oxygen on a -2.3% strained platinum (111) surface with a layer of iridium just beneath the top atomic layer
functional: the mean of r2SCAN and BEEF-vdW
oxygen adsorption energy (θ = 1/4 ML): -0.80 eV
perpendicular O vibrational frequency at 1/4 ML: 463 cm⁻¹
energy cost of switching the first and second atomic layers with O on the surface: -0.25 eV atom⁻¹

atomic oxygen on a +2% strained Ag(111) surface
functional: BEEF-vdW (VASP, cutoff ev: 650)
oxygen adsorption energy (θ = 1/4 ML): -0.28 eV
perpendicular O vibrational frequency at 1/4 ML: 323 cm⁻¹